First-principles data

1. LaYZn2As2O2 in #99, V_O center: DD-RSH-CAM (remark: further charges may be stable) transition level above valence band (+2/+1) 0.52 eV, transition level below conduction band (+2/+1) 1.26 eV, transition level above valence band (+1/0) 1.35 eV, transition level below conduction band (+1/0) 0.43 eV
2. Ca2Mn3O8 in C2/m, (100) surface, ending in Ca over 4 O: r2SCAN+U tensile surface stress averaged over directions -1.0 N/m
3. 3R-CaGe2(0001) slab, terminated by Ca over Ge: DFT (r2SCAN) work function 3.58 eV
4. ZrMnP in #62, neutral V_Mn center, Mn-rich chemical potentials: DFT (r2SCAN) defect formation energy 1.27 eV
5. NH4Sn(SO4)F(010) slab in #14, terminated by H over N: r2SCAN+rVV10 cleavage energy 36.2 meV/Å², tensile surface stress averaged over directions 0.2 N/m
6. KNOF2 in #62, neutral V_N center, N-rich chemical potentials: DFT (r2SCAN) defect formation energy 3.07 eV
7. ferroelectric LiNbO3, Ta_Li center: hybrid DFT (HSE06) transition level above valence band (+4/+3) 4.07 eV, transition level below conduction band (+4/+3) 1.05 eV
8. CuIn2PS2 in I-4m2, (001) surface, ending in half a plane of Cu over S, from the bulk band edges: DFT (r2SCAN) ionization potential 5.07 eV
9. SrGa2O4 in #14, Li_Sr center, on the 4e position, fractional coordinates 0.46, 0.74, 0.15: r2SCAN with HSE06 band edges emission width at 300 K (electron capture at charge 0) 0.77 eV
10. Ba2Mn2As2O(111) slab in #12, terminated by Mn over Ba: DFT (r2SCAN) surface energy 0.61 J/m²
11. Sr3Ga3SbSi2O14 in #150, V_O center, Wyckoff site 6g, x = 0.09, y = 0.22, z = 0.77, growth conditions minimizing the defect's E_form: r2SCAN with HSE06 band edges (remark: further charges may be stable; From another starting structure this defect rearranged the whole cell, so a lower form exists, its energies are upper limits, and its levels may be wrong) formation energy with Fermi level at valence band top (charge +2) -3.63 eV, formation energy with Fermi level at valence band top (charge +1) -0.82 eV, formation energy with Fermi level at valence band top (charge 0) 1.57 eV
12. La2O2Te in #139, N_O center: r2SCAN with HSE06 band edges transition level above valence band (0/-1) 0.02 eV, transition level below conduction band (0/-1) 2.76 eV
13. Ta6CN2(0001) slab in #162, terminated by a half layer of N over 3 Ta: DFT (r2SCAN) tensile surface stress averaged over directions 0.9 N/m
14. BaSbO(BO3) in #62, F_O center, 4c site at fractional coordinates (0.41, 0.25, 0.58), growth optimized for forming this defect: r2SCAN with HSE06 band edges formation energy with Fermi level in mid gap 0.73 eV
15. KNdS2 in R-3m, N on S's site: r2SCAN+rVV10 with HSE06 band edges (remark: further charges may be stable) unpaired electrons (charge +2) 1, unpaired electrons (charge 0) 1, unpaired electrons (charge -1) 0.00
16. BaSi2O5 in #15, C_O center, crystallographic site 8f, atomic coordinates (0.24, 0.44, 0.78): r2SCAN with HSE06 band edges unpaired electrons (charge +2) 0.00, unpaired electrons (charge +1) 1, unpaired electrons (charge 0) 2, unpaired electrons (charge -1) 1, unpaired electrons (charge -2) 0.00